With rev-vdW-DF2, we obtain for the band of the rock of CH3 bonded to N (mixed with the rock of CH3 bonded to C; the higher in wavenumber of 2 such; one mode per cell) at the reacting site before the step O-Hf(NEtMe)(OH)2* + H2O → O-Hf(OH)3* + HNEtMe (earlier: Hf(NEtMe)4 binds at O-H and loses NEtMe as HNEtMe, then H2O replaces the grafted group's NEtMe with OH, releasing HNEtMe (twice)) on OH-terminated α-cristobalite SiO2(101) with 4.9 single Si-OH groups per nm² (1.6 nm² cell) (remark: such values missed their lab check in r2SCAN+rVV10) a harmonic vibrational wavenumber ν̃ of 1205 1/cm. With DFT-r2SCAN, we obtain for a nearest-neighbor O_i–O_i pair in A-type La2O3 (charge -2, at a 6-fold site of O, C1 symmetry, local vibrational mode: the 3rd highest of 6) (remark: its lab check passed, but had no case like this; may lie within the host's longitudinal optical band) an ω_harm of 582 1/cm, a harmonic wavenumber for a supercell of 70 lattice sites with single-k-point sampling of 592 1/cm and an ω_harm (¹⁸O substituted for ¹⁶O at both defect O atoms) of 578 1/cm.